First-principles data

With r2SCAN meta-GGA, we obtain for a sheet of TaWSe4 (+1.2% uniaxial strain along a shortest lattice vector) a density of states within about 0.2 eV of the Fermi energy of 0.456 states/eV per atom.

With DFT (PBEsol), we obtain for cubic Sn<sub>5</sub>Ge<sub>3</sub> (space group P-43m) a density of states within about 0.2 eV of the Fermi energy of 0.064 states/eV per atom.